According to harmonic transition-state theory on RPBE//rev-vdW-DF2, the reaction Ru(EtCp)(dmpd)* + O* → Ru(dmpd)* + cyclo[C(CH2CH3)(O)CHCHCHCH]* on Ru(0001) precovered with 5.0 O per nm² (1.59 nm² cell, dmpd: 2,4-dimethylpentadienyl) (remark: a lower path, on which other bonds change too, may exist; DFT didn't follow the whole path; may be too fast, as any rise to the separated fragments isn't counted) has a log10 of the forward rate constant in s⁻¹ (200 °C, per site at unit coverages) of -7.2, a log10 of the forward rate constant in s⁻¹ (300 °C, per site at unit coverages) of -3.6 and a log10 of the forward rate constant in s⁻¹ (400 °C, per site at unit coverages) of -1.2.
According to harmonic transition-state theory on rev-vdW-DF2, the reaction of adsorbed Ir(CH$_{2}$CHCH$_{2}$) with adsorbed O to give adsorbed Ir and adsorbed CH$_{2}$CH(CH$_{2}$)O on the (111) surface of iridium (remark: this method missed its lab check on barriers; the saddle is only one stage's, and another may be higher; DFT didn't follow the whole path) has a log10 of the forward rate constant in s⁻¹ (200 °C, per site at unit coverages) of -5.4, a log10 of the forward rate constant in s⁻¹ (300 °C, per site at unit coverages) of -2.3, a log10 of the forward rate constant in s⁻¹ (400 °C, per site at unit coverages) of -0.2 and a log10 of the backward rate constant in s⁻¹ (300 °C, per site at unit coverages) of 7.7.
According to harmonic transition-state theory on r²SCAN+rVV10//rev-vdW-DF2, the reaction Rh(acac)(cod)* → Rh(acac)* + cod* on Rh(211) precovered with 11.2 H per nm² (1.78 nm² cell, acac: acetylacetonate, cod: 1,5-cyclooctadiene) (remark: the same calculation in rev-vdW-DF2 missed its lab check on clean surfaces' barriers; a lower path may have been missed; only an estimate, as no saddle converged; the slab's lower magnetic state isn't used; may be too fast, as any rise to the separated fragments isn't counted) has a log10 of the forward rate constant in s⁻¹ (200 °C) of 3.4, a log10 of the forward rate constant in s⁻¹ (300 °C) of 5.1, a log10 of the forward rate constant in s⁻¹ (400 °C) of 6.3 and a log10 of the reaction probability per collision from the gas (300 °C, if the layer doesn't block it) of 0.0.
At the harmonic transition-state theory on RPBE//rev-vdW-DF2 level, CHCHO(ads) → HCO(ads) + CH(ads) on W(110) shows a log10 of the forward rate constant in s⁻¹ (200 °C) of 6.7, a log10 of the forward rate constant in s⁻¹ (300 °C) of 7.8, a log10 of the forward rate constant in s⁻¹ (400 °C) of 8.6 and a log10 of the backward rate constant in s⁻¹ (300 °C, per site at unit coverages) of -0.7.
According to harmonic transition-state theory on optB88-vdW//rev-vdW-DF2, the conversion of surface-bound Sc(C5H5)2Cl and Al(CH$_{3}$)$_{3}$ into surface-bound Sc(C5H5)2 and Al(CH$_{3}$)$_{3}$Cl on the Al$_{3}$Sc(111) slab with mixed Al/Sc termination (remark: the same calculation in rev-vdW-DF2 missed its lab check on barriers; a lower path, on which other bonds change too, may exist; only an estimate, as no saddle converged) has a log10 of the forward rate constant in s⁻¹ (200 °C, per site at unit coverages) of 6.9, a log10 of the forward rate constant in s⁻¹ (300 °C, per site at unit coverages) of 8.0 and a log10 of the forward rate constant in s⁻¹ (400 °C, per site at unit coverages) of 8.7.
At the harmonic transition-state theory on optB88-vdW//rev-vdW-DF2 level, the reaction CH2C(CH)OH* → CH2C(CH)O* + H* on Pt(111) (remark: the same calculation in rev-vdW-DF2 missed its lab check on barriers) shows a log10 of the forward rate constant in s⁻¹ (200 °C) of 6.0, a log10 of the forward rate constant in s⁻¹ (300 °C) of 7.2, a log10 of the forward rate constant in s⁻¹ (400 °C) of 8.2 and a log10 of the backward rate constant in s⁻¹ (300 °C, per site at unit coverages) of 7.4.
According to harmonic transition-state theory on RPBE//rev-vdW-DF2, the reaction PhMe* + O* → cyclo[C(CH2)CHCHCHCHCH]* + OH* on Mo(110) has a log10 of the forward rate constant in s⁻¹ (200 °C, per site at unit coverages) of -0.7, a log10 of the forward rate constant in s⁻¹ (300 °C, per site at unit coverages) of 1.6, a log10 of the forward rate constant in s⁻¹ (400 °C, per site at unit coverages) of 3.2 and a log10 of the backward rate constant in s⁻¹ (300 °C, per site at unit coverages) of 6.7.
According to harmonic transition-state theory on RPBE//rev-vdW-DF2, the reaction Hf(NH)* → Hf* + NH* on Hf/N-terminated HfN(100) (remark: the program warned about an electronic state) has a log10 of the forward rate constant in s⁻¹ (200 °C) of -12.3, a log10 of the forward rate constant in s⁻¹ (300 °C) of -8.0, a log10 of the forward rate constant in s⁻¹ (400 °C) of -5.0 and a log10 of the backward rate constant in s⁻¹ (300 °C, per site at unit coverages) of 8.7.
According to harmonic transition-state theory on optB88-vdW//rev-vdW-DF2, the reaction AlH(CH3)I* → Al(CH3)I* + H* on Al-terminated θ-CuAl2(001) (remark: the same calculation in rev-vdW-DF2 missed its lab check on barriers) has a log10 of the forward rate constant in s⁻¹ (200 °C) of 8.8, a log10 of the forward rate constant in s⁻¹ (300 °C) of 9.6, a log10 of the forward rate constant in s⁻¹ (400 °C) of 10.1, a log10 of the backward rate constant in s⁻¹ (300 °C, per site at unit coverages) of 10.3 and a log10 of the reaction probability per collision from the gas (300 °C) of 0.0.
At the harmonic transition-state theory on optB88-vdW//rev-vdW-DF2 level, the reaction AlCpCl* → Al(Cp)* + Cl* on Al/Co-terminated CoAl(110) (remark: the same calculation in rev-vdW-DF2 missed its lab check on barriers) shows a log10 of the forward rate constant in s⁻¹ (200 °C) of 3.0, a log10 of the forward rate constant in s⁻¹ (300 °C) of 4.6, a log10 of the forward rate constant in s⁻¹ (400 °C) of 5.8 and a log10 of the backward rate constant in s⁻¹ (300 °C, per site at unit coverages) of 5.6.
According to harmonic transition-state theory on RPBE//rev-vdW-DF2, the elementary step cyclo[C(CH$_{2}$CH$_{3}$)(SiH)CHCHCHCH]_ads → cyclo[C(CH$_{2}$CH$_{3}$)(Si)CHCHCHCH]_ads + H_ads at the Si-terminated NiSi$_{2}$(111) surface has a log10 of the forward rate constant in s⁻¹ (200 °C) of 6.5, a log10 of the forward rate constant in s⁻¹ (300 °C) of 7.9, a log10 of the forward rate constant in s⁻¹ (400 °C) of 8.9 and a log10 of the backward rate constant in s⁻¹ (300 °C, per site at unit coverages) of 8.9.
At the harmonic transition-state theory on r²SCAN+rVV10//rev-vdW-DF2 level, scission of CH$_{2}$NC(CH$_{3}$)NCH$_{2}$* into CH$_{2}$NC(CH$_{3}$)NCH* and H* on the (100) face of the δ phase of Ni$_{2}$Si terminated by Ni (axes b < a < c) (remark: the same calculation in rev-vdW-DF2 missed its lab check on barriers) shows a log10 of the forward rate constant in s⁻¹ (200 °C) of 5.7, a log10 of the forward rate constant in s⁻¹ (300 °C) of 7.1, a log10 of the forward rate constant in s⁻¹ (400 °C) of 8.0 and a log10 of the backward rate constant in s⁻¹ (300 °C, per site at unit coverages) of 9.3.